DFT results

When manganese replacing aluminum at a Σ9 (221)/[1-10] symmetrical tilt grain boundary in NiAl with the CsCl structure (1.35 solute atoms per nm²) is calculated with GGA-PBEsol (remark: not checked against measurements; a lower structure may exist), the minimum E_seg with respect to an equivalent bulk NiAl site (negative if bound) is -0.12 eV.